Task: estimate the rev-vdW-DF2 result for In substituting for Ge (In_Ge) (site 2 of 2) in Ge₂BiSb₃Te₈ (P1) (sublattice concentration 1/4).
Answer: calculated occupied-unoccupied gap 0.000 eV